{"formula": "Sr2PtAu", "sg": "P4/mmm", "xc": "DFT-PBEsol", "ρ(300 K) [μΩ cm]": 13}
{"formula": "AgAl3Zr2", "sg": "R-3m", "xc": "DFT-PBEsol", "remark": "without LO-TO splitting", "highest phonon wavenumber at q = 0 (without LO–TO splitting) [1/cm]": 459}
{"formula": "MgRh5", "sg": "R32", "xc": "HSE12s", "calculated energy gap [eV]": 0.0}
{"formula": "BiGaO6S", "sg": "P312", "xc": "DFT (LDA)", "calculated Eg (direct) [eV]": 2.364}
{"formula": "Be2SnGeBi2As2", "sg": "C2", "xc": "HISS", "remark": "doubtful", "calculated energy gap [eV]": 0.5}
{"formula": "Sr2CuSi", "sg": "R3m", "xc": "MACE-MPA-0 (machine-learned potential)", "enthalpy of formation [eV atom⁻¹]": -0.3}
{"formula": "F6NaRh", "sg": "R-3", "case": "-0.8% biaxial strain in the (0001) plane", "xc": "DFT-r2SCAN", "lowest optical phonon frequency at Γ (imaginary shown as negative) [1/cm]": -859.2}
{"formula": "Cr4MnNiSe8", "sg": "F-43m", "xc": "DFT (LDA)", "remark": "doubtful", "net magnetization [μB/atom]": 1.1}
{"formula": "LuN2Zr", "sg": "R-3m", "xc": "rev-vdW-DF2", "V/N [Å³/atom]": 12}
{"formula": "Hf3ZrN4", "sg": "Pmmm", "xc": "DFT-PBEsol", "DOS within ~0.2 eV of EF [states/eV per atom]": 0.303, "Hill shear modulus [GPa]": 168.2, "VRH-averaged elastic modulus E [GPa]": 420.6, "Poisson's ratio (Voigt–Reuss–Hill average)": 0.250, "longitudinal sound speed in the polycrystalline material [km/s]": 6.401, "transverse sound velocity vt of the polycrystalline aggregate [km/s]": 3.696}
{"formula": "In3Ga2As4P", "sg": "R3m", "xc": "DFT-r2SCAN", "mass density [g/cc]": 5.274, "avg. NN distance rNN [angstrom]": 2.509, "lattice parameter along the a axis [angstrom]": 4.166, "length of lattice vector c [angstrom]": 51.18, "⟨d⟩ from the P site to its 4 NNs [angstrom]": 2.554}
{"formula": "SnZnZr2", "sg": "I4/mmm", "xc": "DFT-HSE06", "bulk elastic modulus [GPa]": 107}
{"formula": "Ni2SiSr", "sg": "Pmmn", "xc": "PET-OMat-S (machine-learned potential)", "bulk elastic modulus [GPa]": 67}
{"formula": "ClNTh", "sg": "P4/nmm", "xc": "DFT-r2SCAN", "relative permittivity εr (electronic contribution, averaged over directions)": 5.446, "static refractive index n(0) averaged over directions": 2.334, "ne − no": -0.188}
{"formula": "BF2", "sg": "P21/c", "case": "at 4 GPa", "xc": "rVV10", "lowest optical phonon frequency at Γ (imaginary shown as negative) [1/cm]": 26.60}
{"formula": "TaSn", "sg": "P6/mmm", "xc": "PET-OMat-S (machine-learned potential)", "enthalpy of formation [eV atom⁻¹]": 0.0}